With DFT-r2SCAN, we obtain for ScZrPtCu [F-43m] a density of states at the Fermi energy including spin-orbit interaction of 0.73 per eV per atom and a cohesive energy including spin-orbit coupling of 5.37 eV per atom.
Calculations on Mg6GaSn5 [P2/m] with DFT-r2SCAN yield an ε_2^inter(3 eV) of 17 and an ε_2^inter(5 eV) of 2.3.
Calculations on tungsten thiotetrachloride [P-1] with r2SCAN+U+rVV10 yield an average QTAIM charge of W of 2.25 e, an average QTAIM charge of S of -0.31 e and an average QTAIM charge of Cl of -0.48 e.
Calculations on Ca2RhSn8 [P4/mmm] with DFT-r2SCAN yield an ε_2^inter(0.5 eV) of 121, an ε_2^inter(0.75 eV) of 107, an ε_2^inter(1 eV) of 86, an ε_2^inter(1.25 eV) of 63, an ε_2^inter(1.5 eV) of 42 and an ε_2^inter(2 eV) of 26.
With DFT-HSE06, we obtain for Sr3Fe2RhO9 [P-3m1] a largest sphere-integrated Fe moment magnitude of 3.85 Bohr magnetons, a largest sphere-integrated Rh moment magnitude of 1.41 Bohr magnetons and a largest sphere-integrated O moment magnitude of 0.24 Bohr magnetons.
Calculations on Na4Tb3PuS8 [R-3m] with DFT-r2SCAN yield a formation energy relative to the convex hull of 1 meV atom⁻¹, a volumetric mass density of 4.81 g/cm3 and a total moment (4f moments not included) of 0.00 μB per formula unit.
Calculations on FrLiCmO3 [Cmcm] with DFT-r2SCAN yield a density of states at the Fermi energy including spin-orbit interaction of 0.34 per eV per atom.
With DFT-r2SCAN, we obtain for SrIn2Ga2 [I4/mmm] a volume of 25.5 Å³/atom.